Computed values

At the ωB97M-V/SMD//B3LYP-D4 level, the oxidation of the Ge–Si bond in GeH(OH)2-SiH3 (a cluster model of SiGe) by aqueous H2O2 in the presence of F⁻ (3 further explicit waters, etchant at 1 mol/L, its parts already together, multistep oxidation) (remark: this method missed its lab check; ωB97M-V's barriers for Ge and SiGe are far above those from measured etch rates) shows an overall free-energy barrier ΔG‡ (25 °C, largest climb from the reactants or any earlier minimum) of 70.2 kJ/mol and a common logarithm of the transition-state theory (TST) rate per bond per second with 1 molar pre-associated etchant at 25 °C of 0.5.
According to r2SCAN on HSE06 geometries, an O–Zr defect pair (O_i–Zr_Y) in cubic O3Y2 (charge 0, spin 1/2, on the Y site with 6 O at a mean 2.28 Å, about C1 symmetry, nucleus: O with 1 O at 2.17 Å, 1 Zr at 2.20 Å and 3 Y at 2.27 to 2.48 Å, 2.17 Å from the atom with the most spin) (remark: this charge is never the stable one; in a test radical the isotropic part was over 25% off the all-electron value) has a ¹⁷O isotropic hyperfine coupling constant of -82.0 MHz and an axial component of the ¹⁷O hyperfine tensor, (A∥ − A_iso)/2 of -55.3 MHz.
According to HSE06 ΔSCF on r2SCAN geometries, a Nb–Cl defect pair (Nb_Zr–Cl_O) in monoclinic O2Zr (charge -2, on the O site with 3 Zr at 2.05 to 2.16 Å, atom: O with 3 Zr at 2.04 to 2.28 Å and 1 Nb at 2.23 Å, 2.2 Å from the defect) (remark: such values missed their lab check) has an O 1s core-level shift relative to the same site in the perfect crystal of -0.83 eV and an O 1s BE shift referenced to the mean over O sites in the pristine host of -0.58 eV.
According to r²SCAN, an O atom (bonded to 3 In; 2.96 Å from the defect) at interstitial H (charge -1; as H on metal; nearest metals In at 1.8 Å, In at 1.9 Å, Zn at 2.8 Å, Ga at 2.9 Å and Zn at 3.2 Å) in In-Ga-Zn oxide (amorphous, 5:1:3 metal atomic ratio) (remark: such values missed their lab check; a learned potential made the glass; usually not the lowest form at this charge; the sign means little, as η is near 1) has a ¹⁷O quadrupole coupling C_Q (eQV_zz/h) of 5.05 MHz and a η_Q of 0.90.
At the GGA-PBEsol level, the band of the bend of SiH bonded to three Si (12 modes per cell) at the reacting site before the step Si-H* + Ru(EtCp)(dmpd) → Si-Ru(EtCp)* + Hdmpd (dmpd = 2,4-dimethylpentadienyl) on Si(100)-(2×1), with one H on each dimer atom (1.2 nm² cell) (remark: not checked against measurements) shows an infrared intensity I_⊥ (per cell, field perpendicular to the surface plane) of 0.8 km/mol.
At the rev-vdW-DF2 on r2SCAN+rVV10 geometries level, the reaction Sn-O + CH3OH → Sn-OCH3 + H-O of one molecule with one Sn-O bond in amorphous SnO2 (at one 2.28 Å bond picked as typical, with the attacked Sn bonded to 6 O, and the leaving O to 3 Sn at angles of 100° and 136° to the bond) (remark: the same calculation in r2SCAN+rVV10 missed its lab check on reaction energies; a learned potential made the glass; other bonds change too; the search is unsure in glasses with a metal; the molecule falls apart with no barrier) shows a reaction energy ΔE referenced to the isolated molecule and the bare glass, negative if favorable of 3.74 eV.
According to r2SCAN+rVV10, ClF3/Ti(0001), clean surface (coverage 0.84 per nm², reacted: split into Cl (on Ti) and 3 × F (on Ti), 3 Cl-F bonds opened) (remark: the slab's magnetism is unchecked; the slab's magnetism is probably much exaggerated) has a ΔE_c,nl on adsorption (nonlocal dispersion term) of -0.33 eV.
At the PBEsol at r2SCAN's lattice level, P on N's site next to a vacancy of N in wurtzite GaN (P63mc) (charge -1, Cs symmetry, local vibrational mode: the 2nd highest of 3, in a phonon gap) (remark: its lab check passed, but had no case like this) shows a harmonic frequency ω of 426 1/cm.
According to r2SCAN on r2SCAN+rVV10 geometries, a surface Hf atom (bonded to 6 O; 1.5 Å below the adsorbate-free surface's top heavy atom) beside reacted Zr(NMe2)4 (turned into C8H26N4Zr (with H2 from the slab, on O)) on hydroxylated (001) face of monoclinic-phase HfO2 bearing 7.6 bridging OH groups per square nanometer (coverage 0.95 per nm²) (remark: other products may be lower) has a ground-state Bader charge of Hf of 2.59 e and a final-state Bader charge of Hf, including the core-hole charge of 2.73 e.
According to r2SCAN+rVV10 on rev-vdW-DF2 geometries, an ordered monolayer of the amine C10H6F17N (R-NH2 → RNH2*, R = 1H,1H,2H,2H-perfluorodecyl) on bare Rh(111) (2.68 molecules per nm², 1 per cell) (remark: not checked against measurements) has a ΔE_rxn per molecule (vs uncoated surface + gas, negative if favourable) of -2.25 eV and a work function of the bare surface of 5.24 eV.
According to rev-vdW-DF2, Co(CO) adsorbed on the AlCl-precovered (5.5 nm⁻²), Al/Co-terminated CoAl(110) surface (0.91 nm² cell) has a Bader net charge Q_ads of -1.50 e, a change in surface work function after adsorption of 0.60 eV and a top harmonic vibrational frequency of the adsorbed species of 1938 1/cm.
According to HSE06 (relaxed in HSE06), V_O in amorphous In-Ga-Zn-O (In:Ga:Zn = 2:1:3 at. ratio) (Fermi level at the conduction band minimum, against ½O2) (remark: a learned potential made the glass; not checked against measurements) has a root-mean-square deviation of the formation energy from its site average, charge +2 of 0.77 eV.